Simulation summary

When aluminium(II) oxide (Immm, no. 71) (in the GaO lattice) is calculated with r2SCAN meta-GGA, the mean distance to the nearest neighbour is 1.882 Å and the mean distance from the Al site to its 4 nearest neighbours is 1.974 Å.
We ran HSE06 hybrid DFT on Ca₃SeC₃ (P6̄m2, no. 187) (+2% (0001) biaxial strain, out-of-plane dimension fixed) and found that its mean distance to the nearest neighbour is 2.151 Å, its shortest distance from C to its first shell of neighbours is 1.328 Å and its longest distance from C to its first shell of neighbours is 1.328 Å.
When Cu₄Mo (R3̄m, no. 166) (in the MoPd₄ lattice) is calculated with r2SCAN meta-GGA, the mean distance to the nearest neighbour is 2.725 Å and the mean distance from the Cu site to its 12 nearest neighbours is 2.757 Å.
We ran r2SCAN meta-GGA on BeRbK₃As₂ (R3m, no. 160) (in the K₃RbBeP₂ lattice) and found that its mean distance to the nearest neighbour is 2.764 Å and its mean distance from the As site to its first shell of neighbours is 2.052 Å.
When ReRbCl₆ (R3̄, no. 148) (+1% (101̄0) biaxial strain, out-of-plane dimension fixed) is calculated with r2SCAN meta-GGA, the mean distance to the nearest neighbour is 2.472 Å, the shortest distance from Rb to its first shell of neighbours is 3.534 Å and the longest distance from Rb to its first shell of neighbours is 3.674 Å.
When Hf2PtSe6 (P-3m1) (on the lattice of Hf2PtS6) is calculated with r2SCAN+D3(BJ), the mean distance to the nearest neighbour is 2.572 Å and the mean distance from the Se site to its 3 nearest neighbours is 2.573 Å.
We ran r2SCAN meta-GGA on V₃Mg₂O₈ (P6₃mc, no. 186) (in the Mg₂Mo₃O₈ lattice) (remark: doubtful: the cells may differ in a second way, such as a distortion that only some of them made, so their differences needn't come from the stated change) and found that its mean distance to the nearest neighbour is 1.950 Å and its mean distance from the V site to its 6 nearest neighbours is 1.956 Å.
When CuScMg₂ (F4̄3m, no. 216) (in the Mg₂ScPd lattice) is calculated with r2SCAN meta-GGA, the mean distance to the nearest neighbour is 2.901 Å and the mean distance from the Cu site to its 8 nearest neighbours is 2.901 Å.
We ran DFT (PBEsol) on Au3Si (I4/mcm) (on the lattice of Ir3Si) and found that its mean distance to the nearest neighbour is 2.485 Å and its mean distance from the Au site to its first shell of neighbours is 2.722 Å.
We ran r2SCAN meta-GGA on alpha-Si3N4 (P31c) (+2.25% shear strain between [0001] and [11-20]) and found that its mean distance to the nearest neighbour is 1.727 Å, its shortest distance from Si to its first shell of neighbours is 1.714 Å and its longest distance from Si to its first shell of neighbours is 1.754 Å.
When BiPtEr (F4̄3m, no. 216) (in the ErPtSb lattice) is calculated with DFT (PBEsol), the mean distance to the nearest neighbour is 2.824 Å and the mean distance from the Bi site to its 4 nearest neighbours is 2.824 Å.
When AlRbPH (P6₃mc, no. 186) (+3% (0001) biaxial strain, out-of-plane dimension fixed) is calculated with HSE06 hybrid DFT, the mean distance to the nearest neighbour is 2.137 Å, the shortest distance from Al to its first shell of neighbours is 1.663 Å and the longest distance from Al to its first shell of neighbours is 1.663 Å.